Simulation summary

Compound & Case & Method & Remark & Arrhenius activation energy of molecular desorption (250 °C) [eV] & Log10 of the rate constant of molecular desorption in s⁻¹ (150 °C) & Log10 of the rate constant of molecular desorption in s⁻¹ (250 °C) \\
\hline
a-SiO$_2$ (4.1 OH/nm²) & (1,3-cyclohexadiene)(p-cymene)ruthenium adsorbed on a full inhibitor layer of bis(dimethylamino)dimethylsilane (bound by SiMe2(NMe2)2 + H* → SiC4H12N* + C2H7N; 2.1 per nm²), 1.45 nm² cell & transition-state theory on rev-vdW-DF2//r2SCAN+rVV10 & not checked against measurements; one patch of a glass that a learned potential made; the slab has a lower form; with estimated vibrations & 0.62 & 11.5 & 13.0 \\